DFT results

DFT (r2SCAN) predicts that an O atom (bonded to 2 In and 2 Zn at 1.97 to 2.17 Å) in amorphous indium zinc oxide with an atomic In:Zn ratio of 2:1 (defect-free quenched configuration #5) (remark: such values missed their lab check; a learned potential made the glass) has a quadrupole coupling C_Q of ¹⁷O of -0.99 MHz and a field-gradient asymmetry η of 0.86.
DFT (r2SCAN) gives a Zn atom (neighbours O at 1.96, 2.00, 2.06 and 2.22 Å; H at 1.74 Å; nearest metal In at 2.86 Å; 1.74 Å from the defect) at an O vacancy with one H 2.4 Å away (charge -1; as H on metal; the missing O was bonded to 2 Ga and 1 Zn; the metals nearest to the vacant site are Zn at 1.4 Å, Ga at 1.4 Å, Ga at 2.0 Å, Zn at 3.4 Å and Zn at 3.7 Å) in amorphous phase of InGaZnO4 (3 K/ps quench) (remark: such values missed their lab check; a learned potential made the glass; it may ionize in a larger cell; metals trap two of the electrons, and in HSE06 such forms are almost never as stable as charge +1) a quadrupole coupling C_Q of ⁶⁷Zn of 31.7 MHz and a field-gradient asymmetry η of 0.14.
r2SCAN+rVV10 on r2SCAN geometries gives an extra Ag atom in amorphous GeSe (Fermi level at mid-gap) (remark: not checked against measurements; a learned potential made the glass; no lower charge was tried) a most stable charge state of -1 e.
HSE06 on r2SCAN+rVV10 geometries gives a free-standing (110) film of 8 cation layers cut from tetragonal (P42/nmc) HfO2 (indexed on a 3.6 × 3.6 × 5.2 Å cell, in-plane lattice relaxed, with areas as cut, bare) (remark: not checked against measurements; the k-mesh can miss a band edge) an electron affinity (from the bulk band edge, face with the higher vacuum level) of 2.91 eV and an electron affinity (from the bulk band edge, face with the lower vacuum level) of 2.82 eV.
r2SCAN+rVV10 with HSE06 band edges predicts that a germanium-on-gallium substitution (Ge_{Ga}) in GaAlSb2 (space group No. 115) (ordered alloy, under the most favorable growth conditions for the defect, Δμ_Ge = 0 eV and Δμ_Ga = -0.41 eV relative to the elemental phases) (remark: not converged with the cell's size; not checked against measurements) has a formation energy with Fermi level at valence band top (charge 0) of 1.01 eV.
r2SCAN on r2SCAN+rVV10 geometries gives the reaction Si-O + CH3OH → Si-OCH3 + H-O of one molecule with one Si-O bond in amorphous SiOCN with 11% H (modelled as Si40O40N18C10H14) (at one 1.63 Å bond picked for a low transition state, with the attacked Si bonded to 4 O, and the leaving O to 2 Si at an angle of 144° to the bond) (remark: barely checked against measurements; the glass is a bond-switching model; probably about 0.2 eV too low, to judge by coupled cluster on molecules) a transition-state energy (relative to the free gas and the empty glass) of 0.39 eV and an activation barrier (from the molecule's lowest state beside the bond) of 0.84 eV.
HSE06 on r2SCAN geometries predicts that an H atom (neighbours In at 1.83 Å (which has 5 O); nearest O at 2.69 and 2.75 Å) at an O vacancy holding one H (charge 0; as H on metal; the missing O was bonded to 1 In, 1 Ga and 1 Zn; nearest metals Zn at 2.3 Å, Ga at 2.4 Å, In at 2.6 Å, Ga at 2.9 Å and Zn at 3.1 Å) in amorphous 1:4:1 indium-gallium-zinc oxide (remark: a learned potential made the glass; this form is never the stable one in HSE06) has a net s spin on the atom (in its PAW sphere) of 0.003 electrons.
rev-vdW-DF2 predicts that TiI4* → TiI3* + I* on Si-terminated C54-TiSi2(111) with 17.6 H/nm² preadsorbed (1.36 nm² surface supercell) (remark: the layer has a lower arrangement that the search missed; the saddle has no imaginary mode on a rigid slab; the surface itself rearranges; the layer rearranges into a lower form than its reference; the search may have missed a lower arrangement of the layer; may include a further rebuilding of the surface) has a Ti-I distance in the transition state (breaking bond) of 3.27 Å, a net Bader charge on the adsorbate in the transition state of -0.06 e and a zero-point correction to the forward barrier of -0.01 eV.
LAK on r2SCAN geometries predicts that a Zn atom (bonded to 3 O and 1 H; to 4 O without the defect; 1.81 Å from the defect) at an O vacancy holding one H (charge -1; as H on metal; the missing O was bonded to 2 In and 2 Zn; nearest metals Zn at 1.8 Å, Zn at 1.9 Å, In at 2.1 Å, In at 2.6 Å and Zn at 3.7 Å) in amorphous 3:1:1 indium-gallium-zinc oxide (remark: such values missed their lab check; a learned potential made the glass; it may ionize in a larger cell; metals trap two of the electrons, and in HSE06 such forms are almost never as stable as charge +1) has a quadrupole coupling C_Q of ⁶⁷Zn of 28.6 MHz.
RPBE on rescaled r2SCAN geometries gives boron trapped by the carbon vacancy in VC (space group No. 225) (6 V around B, vacancy creation plus B insertion, α-boron and elemental C reservoirs) (remark: not checked against measurements; run without spin, though r2SCAN would give the crystal moments) a solution energy (without zero-point energy) of 0.15 eV.
r2SCAN+rVV10//rev-vdW-DF2 gives adsorbed Al(CH3)F2 on Al/Ru-terminated RuAl(110) (remark: the same calculation in rev-vdW-DF2 missed its lab check on binding energies; the slab's lower magnetic state isn't used) a harmonic free energy of adsorption at 10 Pa (200 °C) of -0.66 eV, a harmonic free energy of adsorption at 10 Pa (300 °C) of -0.39 eV and a harmonic free energy of adsorption at 10 Pa (400 °C) of -0.12 eV.
DFT (r2SCAN) gives the potassium interstitial (K_{i}) in Pb2ZrTiO6 (space group No. 160) (remark: this charge state isn't settled) a distance from the K atom to its nearest neighbour, O (charge +1) of 2.37 Å, a distance from the K atom to its nearest neighbour, O (charge 0) of 2.36 Å and a distance from the K atom to its nearest neighbour, O (charge -1) of 2.47 Å.
ωB97X-D3(BJ) gives the gas-phase reaction MoCp2 + C6H5OH → MoH(OC6H5)Cp2 (second reactant: a molecular model of a phenolic hydroxyl; surface modeled: an oxidised carbon mask, or a resist) an activation entropy at 298 K and 1 bar (from separated reactants, triplet path) of -173.5 J/(mol K) and a zero-point contribution to the activation enthalpy (from separated reactants, triplet path) of -6.1 kJ/mol.
rev-vdW-DF2//r2SCAN+rVV10 predicts that initially bare hexagonal La2O3(0001), after replacing 1.7 O per nm² by 2 Br each (1.20 nm² cell) has a shift of the vacuum level from the unmodified surface (against the potential deep in the slab) of 1.29 eV.
optB88-vdW on rev-vdW-DF2 geometries predicts that an ordered monolayer of the phosphonic acid C12H11O3P (R-PO(OH)2 → RPO3H* + H*, R = biphenyl-4-yl, H* on a surface anion) on pristine (10-10) face of GaN (packing density 4.06 molecules/nm², 2 per supercell) (remark: not checked against measurements; protons moved, so the layer isn't quite the equation's product) has a reaction energy per molecule (from the uncoated surface and the gas, negative if favourable) of -5.37 eV.
PBEsol on HSE06 geometries gives the nitrogen–sulfur complex (N_{O}–S_{O}) in alpha-quartz SiO2 (space group No. 154) (charge 0, spin 1/2, about C1 symmetry, nucleus: S with 2 Si at 2.09 Å, part of the defect, 2.78 Å from the atom with the most spin) a quadrupole coupling eQVzz/h of ³³S of -14.4 MHz and a net spin on the atom (in its Voronoi cell) of 0.231 electrons.
DFT (PBEsol) predicts that Ir at the Σ17 (530)[001] symmetric tilt grain boundary in bcc Mo (one solute atom per 0.87 nm²) (remark: the same calculation in r2SCAN missed its lab check) has a segregation energy from a substitutional site in bulk Mo (negative if bound) (most stable site) of -1.24 eV.
r2SCAN-D4//ωB97X-D3(BJ) predicts that the gas-phase dissociative electron attachment e⁻ + RhCp(NCMe) → Rh(NCMe)⁻ + Cp (NCMe: acetonitrile) (remark: not checked against measurements; a ground state's spin is unsure) has a thermochemical threshold energy at 0 K of 2.74 eV.
RPBE gives a regular Si-O bond near the SiO2/Si(001) interface (0.7 Å into the amorphous SiO2 from interface 1, total charge 0, reaction: Si-O + NH3 → Si-NH2 + H-O) (remark: one path at one site in one model; the bonds that change differ from those named; more than one step, with one saddle converged; not checked against measurements) an energy of the transition state relative to the neutral site alone and NH3 in the gas of 2.60 eV.
RPBE on r2SCAN geometries gives Fe on Re's site at the I2 stacking fault on (0001) in Re (space group P63/mmc) (remark: not checked against measurements; this method finds another magnetic state) a segregation energy (on the site nearest the fault plane, negative if bound) of -0.014 eV.
PBEsol on r2SCAN geometries predicts that nickel diffusion by exchange with a vacancy in Ti (space group No. 194) (on the Ti sublattice, in a pair with one Ti vacancy) (remark: the same calculation in r2SCAN missed its lab check on differences between solutes; a lower path may be missing) has an activation energy of diffusion with equilibrium vacancies of 2.95 eV and an activation energy of diffusion at a fixed vacancy concentration of 0.73 eV.
r2SCAN+rVV10 gives a C atom (bonded to 3 H and Si; one of 2 alike) of intact adsorbed SiMe2(NMe2)2 on hydroxylated wurtzite ZnO(0001), with 5.6 bridging OH per nm² (coverage 0.92 per nm²) (remark: the slab has an unscreened polarization field; a bond of the surface opens) a shortest bond length C-H of 1.09 Å, a longest bond length C-H of 1.10 Å, a bond length C-Si of 1.95 Å and a height above the adsorbate-free surface's top heavy atom of 3.1 Å.
hybrid DFT (HSE06) gives an osmium-on-tin substitution (Os_{Sn}) in rutile SnO2 (most stable geometry for each charge state) (remark: the supercell may bias an open shell's anisotropy; not checked against measurements) a transition level above the valence band top at a hydrostatic volume change of -1.5% (+1/0) of 2.185 eV, a transition level above the valence band top at a hydrostatic volume change of +1.5% (+1/0) of 2.152 eV, a transition level above the valence band top at -2% biaxial strain in the (001) plane (+1/0) of 2.153 eV, a transition level above the valence band top at +2% biaxial strain in the (001) plane (+1/0) of 2.211 eV, a transition level above the valence band top at -1% strain under uniaxial stress along [100] (+1/0) of 2.167 eV and a transition level above the valence band top at +1% strain under uniaxial stress along [100] (+1/0) of 2.173 eV.
r2SCAN+rVV10 predicts that the reaction N-H* + Cu(hfac)2 → N-Cu(hfac)* + Hhfac (first ligand exchange) on (0001) surface of β-Si3N4 covered by 6.0 NH2 and 6.0 NH per nm² (surface cell area 1.50 nm²) has a length of the new Cu-N bond in the product of 1.79 Å.
hybrid DFT (HSE06) predicts that Ca on Zr's site next to F on O's site in monoclinic ZrO2 (space group P21/c) (charge 0, spin 1/2, on the O site with 3 Zr at a mean 2.09 Å, about C1 symmetry, nucleus: Ca with 1 F at 2.23 Å and 6 O at 2.26 to 2.40 Å, part of the defect, 2.36 Å from the atom with the most spin) (remark: this charge is never the stable one) has a net spin on the atom (in its Voronoi cell) of 0.015 electrons, a net s spin on the atom (in its PAW sphere) of 0.004 electrons, a net p spin on the atom (in its PAW sphere) of 0.004 electrons and a net d spin on the atom (in its PAW sphere) of 0.006 electrons.
ωB97M-V/SMD//B3LYP-D4 predicts that the first transition state in the aqueous cleavage of the Si-O bond of Si(OH)2-O in the ring Si(OH)2O(SiH2O)4 (a cluster model of SiO2) by H2F3⁻ (3 further explicit waters, etchant at 1 mol/L, associative path; at this point: Si-F forms and H transfer) has a Si-O Wiberg bond order (bond to the leaving group) of 0.66, an intrinsic atomic orbital charge on the central Si of 1.90 e, an intrinsic atomic orbital charge on the leaving O of -1.02 e and a Si-F Wiberg bond order (forming bond) of 0.18.
r2SCAN-D4/SMD//B3LYP-D4 gives H3PO4 attack on a Ge(OH)3-OGe(OH)3 cluster representing GeO2 with Ge–O bond rupture in aqueous medium (explicit solvation by 2 further H2O, 1 mol dm⁻³ etchant, by an associative mechanism) (remark: this method missed its lab check) a Gibbs energy barrier at 25 °C (largest rise from the reactants or any minimum reached first) of 28.4 kJ/mol and a log10 of the Eyring rate per bond in s⁻¹ (25 °C, 1 mol/L of etchant) of 7.8.
HSE06 on r2SCAN geometries gives InN (P63mc) with S on 2.78% of the N sites (8.9×10²⁰ cm⁻³) (periodic array of neutral dopants, at the undoped r2SCAN lattice, no spin-orbit coupling) (remark: not checked against measurements) a band velocity relative to the undoped band's (corrected for the array's band folding, at the Fermi surface) of 1.01, a spectral weight kept by the unfolded band (at the Fermi surface) of 98 %, a share of the band on S (at the Fermi surface) of 1.0 % and a share of the band on the replaced atom before doping (at the Fermi surface) of 1.7 %.
optB88-vdW//rev-vdW-DF2 gives SiH3SiH2 adsorbed on Ni-terminated δ-Ni2Si(100) (axes b < a < c) precovered with 22.9 Ni per nm² (1.05 nm² surface supercell) (remark: the same calculation in rev-vdW-DF2 missed its lab check on clean surfaces; a pose with a barely broken bond is lower; an adsorbed state may be short-lived) a formation energy (against SiH4(g) and H2(g)) of -2.65 eV.
DD-r2SCAN predicts that C on Si's site next to Te on Si's site in diamond cubic Si (space group Fd-3m) (net spin 1 μB at charge +1 and 0 μB at charge 0) (remark: such values missed their lab check) has a relaxation energy (charge +1, from the geometry of charge 0) of 0.12 eV, a Huang Rhys factor (charge +1, from the geometry of charge 0) of 3.3, an effective phonon energy (charge +1, along the +1/0 configuration coordinate) of 35 meV, a relaxation energy (charge 0, from the geometry of charge +1) of 0.12 eV, a Huang Rhys factor (charge 0, from the geometry of charge +1) of 3.1 and an effective phonon energy (charge 0, along the +1/0 configuration coordinate) of 37 meV.
LAK on r2SCAN geometries gives a Zn atom (bonded to 4 O; 2.44 Å from the defect) at interstitial H (charge +1; as a hydroxyl; nearest metals Zn at 2.4 Å, Zn at 2.4 Å, Zn at 2.4 Å, Zn at 2.7 Å and Ga at 2.7 Å) in amorphous gallium zinc oxide with an atomic Ga:Zn ratio of 1:1 (remark: such values missed their lab check; a learned potential made the glass) a quadrupole coupling C_Q of ⁶⁷Zn of 24.3 MHz.
hybrid DFT (HSE06) gives Sb on P's site in InAlP2 (space group P-4m2) (with the pure elements as reservoirs) (remark: not converged with the cell's size; not checked against measurements) a formation energy with Fermi level at valence band top (charge +1) of 0.99 eV.